Calculated properties

formula; space group; system; observed; theory; remark; result
CsIF6 (cesium hexafluoroiodate(V)); R-3, no. 148; -; -; PBEsol; doubtful; "a-axis lattice constant 8.112 angstrom; c-axis lattice parameter 8.273 angstrom"
Ba2Ag5BiS6; C2/m, no. 12; selenium-for-sulfur substitution (SeS) (next to 1 Ag, 3 Ba and 2 Bi), 1-in-18 replacement; -; r²SCAN; -; "a-axis lattice constant 13.88 angstrom; unit-cell parameter b 4.248 angstrom; c-axis lattice parameter 11.36 angstrom; ⟨d⟩ from the doped site to its 6 NNs 3.090 angstrom; per-atom volume change ΔV/V0 0.525 %"
Mg5Sc4; I4/mmm, no. 139; -; -; r²SCAN; -; "a-axis lattice constant 9.424 angstrom; c-axis lattice parameter 4.767 angstrom; ρ 2.364 g/cm³; average nearest-neighbour interatomic distance 3.122 angstrom; closest atom–atom distance 3.107 angstrom"
Ir6Zn5Ge; Cmmm, no. 65; -; -; r²SCAN; -; "a-axis lattice constant 4.250 angstrom; unit-cell parameter b 12.75 angstrom; c-axis lattice parameter 6.009 angstrom"
TiCoAl4; Amm2, no. 38; -; -; r²SCAN; -; "a-axis lattice constant 3.823 angstrom; unit-cell parameter b 3.926 angstrom; c-axis lattice parameter 11.41 angstrom"
Ti2RhN; R-3m, no. 166; -; -; r²SCAN; -; "a-axis lattice constant 2.939 angstrom; c-axis lattice parameter 19.73 angstrom; ρ 7.177 g/cm³; average nearest-neighbour interatomic distance 2.231 angstrom; closest atom–atom distance 2.077 angstrom"
CeGa2; P6/mmm, no. 191; -; a = 4.312, c = 4.316 Å (AlB2 type (C32)); PBEsol; -; "a-axis lattice constant 4.222 angstrom; c-axis lattice parameter 4.121 angstrom"
In7P4As2Sb; Imm2, no. 44; magnesium-for-indium substitution (MgIn) (site 6 of 7), 1-in-14 replacement; -; r²SCAN; -; "a-axis lattice constant 4.256 angstrom; unit-cell parameter b 4.241 angstrom; c-axis lattice parameter 42.86 angstrom; ⟨d⟩ from the doped site to its 4 NNs 2.551 angstrom; per-atom volume change ΔV/V0 -0.457 %"
In2GaAs2Sb; P1, no. 1; zinc-for-gallium substitution (ZnGa) (next to 3 As and 1 Sb), 1-in-6 replacement; -; r²SCAN; -; "a-axis lattice constant 4.296 angstrom; unit-cell parameter b 8.656 angstrom; c-axis lattice parameter 9.693 angstrom; ⟨d⟩ from the doped site to its 4 NNs 2.547 angstrom; per-atom volume change ΔV/V0 -0.495 %"
NbPtSi; Pnma, no. 62; copper-for-platinum substitution (CuPt), 1-in-8 replacement; -; r²SCAN; -; "a-axis lattice constant 6.440 angstrom; unit-cell parameter b 3.800 angstrom; c-axis lattice parameter 7.385 angstrom; ⟨d⟩ from the doped site to its 4 NNs 2.401 angstrom; per-atom volume change ΔV/V0 -0.852 %"
AlB2-type magnesium diboride; -; -; a = 3.083, c = 3.521 Å (AlB2 type), density 2.57 g/cm³ (hexagonal, 298 K); r²SCAN; -; "a-axis lattice constant 3.069 angstrom; c-axis lattice parameter 3.498 angstrom; ρ 2.672 g/cm³; average nearest-neighbour interatomic distance 2.011 angstrom; average bond length from Mg to its 12 closest atoms 2.490 angstrom"
TaVO5; P4/n, no. 85; molybdenum-for-tantalum substitution (Mo_Ta), 1-in-4 replacement; -; PBEsol; -; "a-axis lattice constant 6.759 angstrom; c-axis lattice parameter 4.004 angstrom; ⟨d⟩ from the doped site to its 6 NNs 1.939 angstrom; per-atom volume change ΔV/V0 -0.475 %"